formula	space group	method	remark	magnetization M [μB/atom]
ZnSnSb<sub>2</sub>	P2/m	r2SCAN+rVV10	-	0.00
La<sub>2</sub>NiFeO<sub>6</sub>	P2<sub>1</sub>/c	r2SCAN+U	-	0.60
Al2BiAs	I-42d	r2SCAN+rVV10	-	0.00
Zr2TaFe6	P-3m1	DFT (r2SCAN)	-	1.23
Na<sub>2</sub>CoP<sub>2</sub>O<sub>7</sub>	P-42<sub>1</sub>m	r2SCAN+U+rVV10	-	0.00
Mn<sub>3</sub>B	P4<sub>2</sub>/n	DFT (r2SCAN)	the magnetic order is undecided	0.30
Sr<sub>2</sub>Y<sub>2</sub>Se<sub>5</sub>	P-1	DFT (r2SCAN)	-	0.00
MnSb<sub>2</sub>Se<sub>5</sub>	P2<sub>1</sub>/m	r2SCAN+rVV10	-	0.00
MoFe2	Fd-3m	DFT (r2SCAN)	-	1.77
WMnCo<sub>2</sub>	Fm-3m	DFT (r2SCAN)	-	1.67
PtMoO5	P-1	r2SCAN+rVV10	-	0.00
Mn2TaO6	P42nm	DFT (r2SCAN)	-	0.00
ScV2Pd4Sb4	I-42m	DFT (r2SCAN)	-	0.00
Mg<sub>2</sub>AlCr<sub>2</sub>F<sub>15</sub>	P1	r2SCAN+U	the magnetic order is undecided	0.20
AuIr<sub>2</sub>O<sub>2</sub>F<sub>8</sub>	P-1	DFT (r2SCAN)	-	0.00
SrTi2H6	P-1	r2SCAN+rVV10	-	0.00